Computed values

Task: estimate the r²SCAN+rVV10 result for orthorhombic potassium protactinium sulfide (KPa₂S₅) (space group Immm).
Answer: heat of formation -1.9 eV/atom

Task: estimate the r²SCAN result for Sr2RhIrO6 (space group C2/m).
Answer: heat of formation -1.8 eV/atom

Q: What does r²SCAN give for tetragonal BaZn₂Sn₂ intermetallic (space group I4/mmm)?
A: The heat of formation is -0.4 eV/atom.

Task: estimate the r²SCAN result for orthorhombic ruthenium monosilicide (RuSi) (space group Pnma).
Answer: heat of formation -0.6 eV/atom
When RuSi (phase not stated) is measured, the formation enthalpy is -84.098 kJ/mol.

Task: estimate the r²SCAN result for monoclinic Sr₂Pd₂Ag₃ intermetallic (space group C2/m).
Answer: heat of formation -0.4 eV/atom

Task: estimate the r²SCAN result for tetragonal silver gold antimonide (Ag₂Au₄Sb) (space group I4/mmm).
Answer: heat of formation 0.1 eV/atom

Task: estimate the r²SCAN result for AgAu7In2Bi2 (space group C2/m).
Answer: heat of formation 0.0 eV/atom

Q: What does r²SCAN give for trigonal RuTlSbO₆ (space group P312)?
A: The heat of formation is -1.2 eV/atom.